Computed values

Crystal	Case	Method	Remark	Result
freestanding HfO2 membrane with (010) faces and 6 cation layers, derived from the antipolar orthorhombic Pbca polymorph	indexed with a = 10.0 Å, b = 5.2 Å, c = 5.0 Å, coverage of 5 H2O per 50 Å² on each surface	r2SCAN+rVV10	not checked against measurements	deviation of the cation interplanar spacing d_1,2 from its bulk value (planes indexed from the surface, averaged over the two film surfaces) 0.6 %; deviation of the cation interplanar spacing d_2,3 from its bulk value (planes indexed from the surface, averaged over the two film surfaces) 0.0 %; deviation of the cation interplanar spacing d_3,4 from its bulk value (planes indexed from the surface, averaged over the two film surfaces) 0.0 %
isolated slab with 4 metal-atom layers built from bulk ferroelectric Pca21 Hf0.5Zr0.5O2 in the (100) orientation	polar direction c, Hf/Zr/Hf/Zr plane sequence, each surface loses 2 O per 26 Å² cell and gains 2 F per O lost	r2SCAN+rVV10	not checked against measurements	deviation of the cation interplanar spacing d_1,2 from its bulk value (planes indexed from the surface with positive polarization charge) 0.8 %; deviation of the cation interplanar spacing d_2,3 from its bulk value (planes indexed from the surface with positive polarization charge) 0.0 %; deviation of the cation interplanar spacing d_3,4 from its bulk value (planes indexed from the surface with positive polarization charge) 1.0 %
isolated slab with 12 metal-atom layers built from bulk ferroelectric Pca21 ZrO2 in the (110) orientation	c as the polar axis, unpassivated	r2SCAN+rVV10	this method missed its lab check	deviation of the cation interplanar spacing d_1,2 from its bulk value (planes indexed from the surface, averaged over the two film surfaces) -17.0 %; deviation of the cation interplanar spacing d_2,3 from its bulk value (planes indexed from the surface, averaged over the two film surfaces) 7.6 %; deviation of the cation interplanar spacing d_3,4 from its bulk value (planes indexed from the surface, averaged over the two film surfaces) -4.6 %; deviation of the cation interplanar spacing d_4,5 from its bulk value (planes indexed from the surface, averaged over the two film surfaces) 1.8 %; deviation of the cation interplanar spacing d_5,6 from its bulk value (planes indexed from the surface, averaged over the two film surfaces) -1.1 %; deviation of the cation interplanar spacing d_6,7 from its bulk value (planes indexed from the surface, averaged over the two film surfaces) 0.7 %